| Crystal | Space group | System | Functional | Result |
|---|---|---|---|---|
| HfAu₄Ga (100) | Cmmm | thickness t = 7.3 Å | HSE12s | work function φ 4.80 eV |
| ScZrIn | P6₃/mmc | - | HSEsol+SOC | calculated band gap E_g 0.00 eV |